Calculated properties

reaction Zr(CH3)Cp2Cl* + H* → ZrCp2Cl* + CH4* on Al-terminated D023-ZrAl3(110)
functional: rev-vdW-DF2
length of the breaking Zr-C bond in the transition state: 2.51 angstrom
C-H bond length in the transition state (forming bond): 1.43 angstrom
imaginary frequency of the transition state (magnitude, rigid slab): 1019 cm^-1
net atomic Bader charges summed over the adsorbate in the transition state: -0.55 e
ZPE correction to the forward barrier: 0.04 eV